{"compound": "AlN (aluminum nitride)", "system": "(N_i–Sc_Al) defect complex, charge +2, spin 1/2, about Cs symmetry, nucleus: Al with 4 N at 1.85 to 1.95 Å, 4.49 Å from the atom with the most spin, mean of 2 alike", "method": "HSE06", "remark": "the isotropic part lacks core polarization", "isotropic hyperfine parameter a for ²⁷Al [MHz]": 2.42, "²⁷Al anisotropic hyperfine constant b (A∥ = a + 2b) [MHz]": 0.51}